Computed values

Calculations on MgV2O4 [Cmcm, No. 63] with GGA-PBEsol yield a total magnetic moment per atom of 0.45 μB per atom.
Calculations on Co5Al [P4/mmm, No. 123] with BEEF-vdW yield a total magnetic moment per atom of 1.16 μB per atom.
With GGA-PBEsol, we obtain for Ru3Co [Imm2] a total magnetic moment per atom of 0.13 μB per atom.
Calculations on HfFe4Pt [F-43m, No. 216] (collinear uudd ordering) with BEEF-vdW yield a total magnetic moment per atom of 0.00 μB per atom.
Calculations on FeSn2TaO8 [Immm, No. 71] with HSE (remark: not the ground state) yield a total magnetic moment per atom of 0.42 μB per atom.
Calculations on VGaO3 [P63/mmc] with PBEsol+SOC yield a total magnetic moment per atom of 0.40 μB per atom.
With GGA-PBEsol, we obtain for Cr5NiTe8 [P2/m, No. 10] ((001)-plane biaxial strain: -1.5%, cell clamped out of plane) a total magnetic moment per atom of 1.00 μB per atom.
Calculations on CoIrCuZn [F-43m, No. 216] with r²SCAN yield a total magnetic moment per atom of 0.63 μB per atom.
With GGA-PBEsol, we obtain for Hf3Cr2C2N3 [R3m, No. 160] (keeping the Ti3Cr2C2N3 lattice) (remark: doubtful) a total magnetic moment per atom of 0.02 μB per atom.
Calculations on V3PO7 [R3m, No. 160] (ferromagnetic alignment) with GGA-PBEsol yield a total magnetic moment per atom of 0.55 μB per atom.
Calculations on BaAg2MnSe4 [I222, No. 23] with r²SCAN yield a total magnetic moment per atom of 0.42 μB per atom.
With r²SCAN, we obtain for ZrTaCr2C4 [R-3m, No. 166] a total magnetic moment per atom of 0.55 μB per atom.
With r²SCAN, we obtain for SrVO2H [P4/mmm] a total magnetic moment per atom of 0.00 μB per atom.
Calculations on Fe3Pd5 [Cmmm, No. 65] (magnetic ordering: ferromagnetic) with v2-sregTM yield a total magnetic moment per atom of 1.39 μB per atom.
Calculations on Mn3Ru3Pt2Ni2 [P4mm, No. 99] (keeping the Mn3Fe3Pt2Ni2 lattice) with GGA-PBEsol yield a total magnetic moment per atom of 1.01 μB per atom.
With GGA-PBEsol, we obtain for Y3FeAl5 [P-62m] (remark: not the ground state) a total magnetic moment per atom of 0.14 μB per atom.
With r²SCAN, we obtain for Fe2Co5 [R-3m, No. 166] (keeping the Ru2Co5 lattice) a total magnetic moment per atom of 2.15 μB per atom.
Calculations on ScMn2 [Fd-3m] with r²SCAN (remark: doubtful: the run may have ended in a false, metastable or unconverged electronic or spin state) yield a total magnetic moment per atom of 0.62 μB per atom.
With vdW-DF2, we obtain for TaVS4 [C2/m] a total magnetic moment per atom of 0.28 μB per atom.
Calculations on Fe6CN2 [P-31m, No. 162] with rSCAN yield a total magnetic moment per atom of 1.37 μB per atom.
Calculations on MnS [P42/mnm] (at 10 GPa) with r²SCAN yield a total magnetic moment per atom of 0.00 μB per atom.
Calculations on CrTiTaC3 [Imm2, No. 44] with GGA-PBEsol yield a total magnetic moment per atom of 0.25 μB per atom.
With SCAN, we obtain for Rh4NiCu [P3m1] (remark: doubtful: the cell isn't fully relaxed) a total magnetic moment per atom of 0.32 μB per atom.
With HSE03, we obtain for Rb2KRuF6 [Fm-3m, No. 225] a total magnetic moment per atom of 0.10 μB per atom.